At the SOGGA level, RbNaPtF6 (P312) (remark: without LO-TO splitting) shows a maximum zone-center phonon frequency (no LO-TO splitting) of 585 cm⁻¹.